the sixth transition state in the aqueous cleavage of the Ge-N bond of GeF3-NHGe(OH)3 (a cluster model of the oxidised surface of a nitride of Ge) by HF2⁻ (3 further explicit waters, etchant at 1 mol/L, associative path; at this point: Ge-N breaks and H transfer) was studied in B3LYP-D4/C-PCM, where its Ge–N(leaving group) distance equals 3.491 Å and its imaginary frequency (absolute value) equals 48 cm⁻¹.
the third transition state in the aqueous cleavage of the Ge-N bond of GeF3-NH2 (a cluster model of the oxidised surface of a nitride of Ge) by HF (3 further explicit waters, etchant at 1 mol/L, associative path; at this point: Ge-O forms) was studied in B3LYP-D4/C-PCM, where its Ge–N(leaving group) distance equals 1.939 Å, its imaginary frequency (absolute value) equals 79 cm⁻¹, its Ge···O distance for the bond being formed equals 3.233 Å and its angle θ between the incipient bond and the bond to the leaving group (LG) equals 69 deg.